Simulation summary

Formula & Method & Remark & Valence band offset (bottom layer relative to the top layer) [eV] \\
\hline
MoTeSe/Mo$_{0.25}$W$_{0.75}$S$_{2}$ bilayer & r2SCAN+rVV10 with HSE06 band edges & this method failed a lab check: barrier for holes & -0.206 \\
Sb$_{2}$Te$_{2}$Se/PtTeS bilayer & r2SCAN+rVV10 with HSE06 band edges & unreliable, as it has next to no gap; this method failed a lab check: barrier for holes & -0.857 \\
MoS$_{2}$/WSSe bilayer & r2SCAN+rVV10 with HSE06 band edges & this method failed a lab check: barrier for holes & 0.979 \\
PtTeS/Mo$_{0.75}$W$_{0.25}$Te$_{2}$ bilayer & r2SCAN+rVV10 with HSE06 band edges & unreliable, as it has next to no gap; this method failed a lab check: barrier for holes & 0.981 \\
PtSeS/HfS$_{2}$ bilayer & r2SCAN+rVV10 with HSE06 band edges & this method failed a lab check: barrier for holes & -0.154 \\
GeI2 on WSe2 & r2SCAN+rVV10 with HSE06 band edges & this method failed a lab check: barrier for holes & 1.02 \\
GeH on GaTe & r2SCAN+rVV10 with HSE06 band edges & this method failed a lab check: barrier for holes & -0.517 \\
SbI3 on antimonene & r2SCAN+rVV10 with HSE06 band edges & this method failed a lab check: barrier for holes & 1.55 \\
Mo0.25W0.75Se2 on WSeS & r2SCAN+rVV10 with HSE06 band edges & this method failed a lab check: barrier for holes & -0.601 \\
HfNCl on SiH & r2SCAN+rVV10 with HSE06 band edges & this method failed a lab check: barrier for holes & 1.91 \\
MgCl$_{2}$/PdS$_{2}$ bilayer & r2SCAN+rVV10 with HSE06 band edges & this method failed a lab check: barrier for holes & 3.02 \\
MgAl$_{2}$S$_{4}$/PtTe$_{2}$ bilayer & r2SCAN+rVV10 with HSE06 band edges & this method failed a lab check: barrier for holes & 1.44 \\